| Formula | Symmetry | Case | Theory | Remark | Isotropic hyperfine constant a(²⁵Mg) [MHz] | ²⁵Mg axial hyperfine parameter b (A∥ = a + 2b) [MHz] |
|---|---|---|---|---|---|---|
| MgO | - | sodium–sodium defect pair (Na_Mg–Na_Mg), charge 0, spin 1, about D2h symmetry, nucleus: Mg with 6 O at 2.07 to 2.20 Å, 4.5 Å from the atom with the most spin, mean of 4 alike | PBEsol on HSE06 geometries | HSE06, which gave the structure, may spread the hole too far; not a gapped ground state in this method; the isotropic part lacks core polarization | 0.39 | -0.07 |
| wurtzite AlN | P63mc | B on Al's site next to Mg on Al's site, charge 0, spin 1/2, about Cs symmetry, nucleus: Mg with 4 N at 2.02 to 2.12 Å, part of the defect, 3.08 Å from the atom with the most spin | r²SCAN on HSE06 geometries | the isotropic part lacks core polarization | -0.11 | -0.10 |